With PBEsol, we obtain for Mg2LiAu (P-3m1, #164) (3/3 SL) a volumetric mass density of 5.834 g cm⁻³, a mean nearest-neighbour distance of 2.776 Å, a length of lattice vector a of 4.646 Å, a cell parameter along the c axis of 11.53 Å, an average distance between Li and its 8 nearest neighbours of 2.897 Å and an average distance between Au and its 8 nearest neighbours of 2.825 Å.